DFT results

According to SCAN+rVV10, Co2AuSn4 (R-3m) has an average DOS within approximately ±0.2 eV of the Fermi level of 0.482 states/eV per atom.
According to r²SCAN, Ag(Au) in Au2Cu (I4/mmm) (1 in 18) has an average DOS within approximately ±0.4 eV of the Fermi level of 0.266 states/eV per atom.
At the GGA-PBEsol level, neutral V(Cu) in Ca3Cu2Mg2P4 (P-3m1) (33-atom cell) (remark: doubtful) shows a total spin magnetic moment of the cell of 0.224 μB and a highest spin moment of any atom of 0.025 μB.
According to M08-SO, Cs2AgCoCl6 (P-3m1) has a calculated electronic band gap of 5.85 eV.
At the LDA level, a (010)-oriented surface of MgTe2Zn (Pna21) (8.9 Å film) shows a CBM depth below vacuum of 3.51 eV.
According to BLYP, Au8CaNi4 (C2/m) has an average DOS within approximately ±0.4 eV of the Fermi level of 0.743 states/eV per atom.
According to r2SCAN+D3(BJ)-ATM, the (010) surface of HgTl2SnI4 (C2/m) (11.6 Å film) has an ionization potential of 5.39 eV.
At the r2SCAN+SOC level, Be(Mg) in antifluorite magnesium germanide (Fm-3m) (1 in 32) shows a ΔE_sub of 1.58 eV.
According to HSE, a (100)-oriented surface of scandium tantalate (Pmn21) (3.9 Å film) has a calculated electronic band gap of 6.36 eV.
According to GGA-PBEsol, a (100)-oriented surface of GaInTe3 (C2) (19.1 Å film) (remark: doubtful: the cell's symmetry or starting geometry may have kept it from a lower structure) has a calculated smallest direct gap of 0.604 eV.
At the LDA level, a (001)-oriented surface of Au2Y (I4/mmm) (13.4 Å film) (remark: doubtful: it includes the strain energy of another functional's geometry) shows a specific surface energy of 1.62 J/m2.
According to r²SCAN, neutral V(Pd) (site 3 of 3) in AlGa3La2Pd4 (P-4m2) (30-atom cell, from the pure elements) has an E_form of 2.25 eV.
At the GGA-PBEsol level, a (001)-oriented surface of Co3Ni2Pt (I41/amd) (5.3 Å film) (remark: doubtful) shows a total magnetic moment per atom of 1.29 Bohr magnetons per atom.
According to HSE, Sc5S7 (C2/m) has an average DOS within approximately ±0.4 eV of the Fermi level of 0.153 states/eV per atom.
At the HISS level, a (010)-oriented surface of CaClO2Y (C2/m) (3.9 Å film) shows a calculated electronic band gap of 5.52 eV.
At the r²SCAN level, CZGSe (Fmm2) shows a median energy of optical excitations of 3.301 eV.